Calculated properties

We ran r2SCAN on SrCa5SnGeO2 [Amm2, No. 38] (remark: doubtful: it includes the strain energy of another functional's geometry) and found that its energy relative to the composition-weighted average of Sr6SnGeO2 and Ca6SnGeO2 in their P4/mmm forms is 10.38 meV atom⁻¹.